Task: estimate the scalar-relativistic CCSD(T) result for the Zn–Sr pair (neutral atoms, isolated) (lowest state found, E(AB) − E(A) − E(B)) (remark: not checked against measurements).
Answer: potential energy of interaction with the atoms 3.5 Å apart 0.037 eV

Task: estimate the ωB97M-V//ωB97X-D3(BJ) result for the WF2 + Cl channel of gas-phase WF2Cl dissociation (remark: not checked against measurements; a ground state's spin is unsure).
Answer: bond dissociation energy (BDE) at 0 K 3.82 eV

Q: What does transition-state theory on ωB97M-V//r2SCAN+rVV10 give for H2 adsorbed on methylated amorphous SiO2 (a model of SiOCH), with 2.8 Si-CH3 and 1.4 OH per nm², carrying the product of O-H* + Ru(tmm)(CO)3 → O-Ru(CO)3(tmm·H)* (in-plane cell area 1.45 nm², pressure of the gas 10 Pa) (remark: not checked against measurements; one patch of a glass that a learned potential made; the precursor's own reaction is doubtful; the slab may have a lower form)?
A: The common logarithm of the fraction of sites occupied by the intact molecule at equilibrium at 250 °C, disregarding reactions is -7.5.

Task: estimate the rev-vdW-DF2 result for Mo(111) with adsorbed SiF4.
Answer: change in zero-point energy upon adsorption 0.01 eV, Bader net charge Q_ads -0.14 e, work-function difference between the surface with and without the adsorbate, one adsorbate per 1.2 nm² -0.17 eV and highest harmonic vibrational frequency of the adsorbate 971 cm^-1

Task: estimate the DFT-r2SCAN result for an O atom (neighbours Ga at 1.84 Å (which has 4 O), Ga at 1.97 Å (4 O), In at 2.15 Å (5 O), Zn at 2.43 Å (4 O); 2.61 Å from the defect) at interstitial H (charge 0; as H on metal; nearest metals Zn at 1.8 Å, Zn at 2.3 Å, Zn at 2.3 Å, Ga at 2.3 Å and Ga at 2.5 Å) in amorphous InGaZnO_x (In/Ga/Zn molar ratio 4/1/1) (remark: a learned potential made the glass; the structure isn't a minimum in HSE06; this form is never the stable one in HSE06).
Answer: A_iso(¹⁷O) -21.4 MHz, ¹⁷O hyperfine principal value (smallest in magnitude) -11.3 MHz, intermediate-magnitude principal value of the ¹⁷O hyperfine tensor -11.5 MHz and ¹⁷O hyperfine coupling A_zz (largest-magnitude principal value) -41.2 MHz

Task: estimate the PBEsol (partly with r2SCAN force constants) + T-matrix and Boltzmann transport result for a hafnium atom occupying a carbon lattice site in 3C-SiC (q = +2, Hf relaxed off-site to a vacancy–interstitial-like geometry, no electron–phonon scattering, defect density 1e20 cm⁻³) (remark: the same calculation in r2SCAN missed its lab check on dopants that give free carriers; the defect's scattering is probably a little low; may not be converged in the phonon mesh; from a small supercell, whose images affect the defect strongly).
Answer: lattice thermal conductivity κ_L at 200 K 132 W/mK, lattice thermal conductivity κ_L at 400 K 91.6 W/mK and lattice thermal conductivity κ_L at 600 K 72.5 W/mK

Q: What does rev-vdW-DF2 give for the reaction Ru(EtCp)(dmpd)* → Ru(dmpd)* + (EtCp)* on Ru(0001) precovered with 1.3 (EtCp) per nm² (1.59 nm² cell, dmpd: 2,4-dimethylpentadienyl) (remark: DFT didn't follow the whole path; the saddle is mainly another motion than the bond's breaking)?
A: The d(Ru–C) at the transition state for the bond being cleaved is 2.14 angstrom, the TS imaginary mode frequency with a frozen slab (absolute value) is 49 cm^-1, the net Bader charge of the adsorbate at the transition state is -0.31 e and the ZPE correction to the forward barrier is -0.12 eV.

Q: What does HSE06 (relaxed in HSE06) give for Cl on O's site in amorphous In-Ga oxide (In:Ga = 1:5) (at an O site originally bonded to Ga at 1.85 Å, Ga at 1.86 Å, In at 2.18 Å) (remark: a learned potential made the glass; not checked against measurements; one site in one model; includes a lasting rearrangement of the glass)?
A: The charge-state transition level (+/-) under the CBM is -0.52 eV.

Q: What does HSE06 + Boltzmann transport with a constant mean free path give for SrPb3 (Pm-3m) (r²SCAN geometry) (remark: the same calculation in r2SCAN missed its lab check; the lattice has imaginary phonons at 295 K in one or more functionals)?
A: The weak-field ordinary Hall coefficient at 295 K is -27.0 ×10⁻¹⁰ m³/C.

Q: What does RPBE on r2SCAN geometries give for the recoil ejection of F from the surface of slab of Si0.5Ge0.5(100)-(2×1) with each dimer atom capped by a single H and HF subsequently added at an areal density of 4.9 nm⁻² (primary knock-on atom F in the topmost position, 1 F–Si bond to the slab, directed along the normal toward vacuum, 1.22 nm² cell, 0 K) (remark: not checked against measurements)?
A: The neutral F removal energy at frozen geometry is 6.42 eV.

Task: estimate the r2SCAN-D4//PBE0-D3(BJ) result for the gas-phase reaction IrO2 → Ir + O2 (remark: the same calculation in ωB97M-V missed its lab check on main-group barriers; the saddle lies below the separated products; the program warned about an electronic state).
Answer: ΔH‡ at 298 K for one step 437.3 kJ/mol

Task: estimate the ωB97X-D3(BJ) result for the gas-phase silylation RuCl4 + SiH4 → Ru(SiH3)Cl3 + HCl.
Answer: d(H–Cl) of the new bond in the second product 1.28 angstrom and Mayer's bond order for the new hydrogen-chlorine bond in the second-listed product 0.99

Q: What does CCSD(T)//ωB97X-D3(BJ) give for gaseous AlH(AsH3) (name: (arsine)hydridoaluminium) (remark: not checked against measurements)?
A: The vertical detachment energy of the isomerized anion is 1.42 eV.

Q: What does rev-vdW-DF2 give for MoBr2/β-Mo2N(001) (mixed Mo/N termination)?
A: The shortest molybdenum-molybdenum bond from adsorbate to surface is 2.27 angstrom, the minimum adsorbate–surface Br–Mo distance is 2.66 angstrom and the longest Mo-Br bond length in the adsorbate is 2.54 angstrom.

Task: estimate the HISS result for near-interfacial H_i defect in an a-HfO2/a-InGaZnO4 stack (1.0 Å inside a-InGaZnO4 from interface 1, coordinated by 1 O (q = +1) or by 1 In and 1 Zn (q = -1), E_F = E_V of a-InGaZnO4, H2 molecule reference) (remark: one site in one model; not checked against measurements).
Answer: ΔE_f, charge state +1 -3.86 eV and ΔE_f, charge state -1 4.13 eV

Task: estimate the PBEsol on HSE06 geometries result for a Si dangling bond (backed by three Si, a centre of the Pb family) (charge 0; spin moment 1 μB; 0.8 Å into the Si from the interface; nearest its centre are Si at 0.0 Å, Si at 2.3 Å and Si at 2.3 Å) in a stack of SiO2 on Si(110) (remark: atoms' shifts narrowly missed their lab check; one small model of the interface).
Answer: Si 2p ΔBE due to the defect (initial state, single atom, r = 0.0 Å from the defect centre) 0.26 eV, change in Si 2p binding energy on introducing the defect (initial-state model, 3-atom average at 2.3 Å from the defect centre) 0.04 eV, change in O 1s binding energy on introducing the defect (initial-state model, 2-atom average at 3.3 Å from the defect centre) -0.01 eV, O 1s ΔBE due to the defect (initial state, single atom, r = 3.4 Å from the defect centre) 0.00 eV, O 1s ΔBE due to the defect (initial state, single atom, r = 3.5 Å from the defect centre) 0.03 eV and O 1s ΔBE due to the defect (initial state, single atom, r = 3.6 Å from the defect centre) 0.02 eV